{"compound": "GaInZnS4", "space_group": "I-4, #82", "method": "r2SCAN meta-GGA", "electron effective mass [m0]": 0.23}
{"compound": "PdLaTe", "space_group": "P-6m2, #187", "method": "AM05+SOC", "electronic density of states near the Fermi level (within about 0.2 eV) [states/eV per atom]": 0.774, "average electron speed at the Fermi level [10⁵ m/s]": 3.411}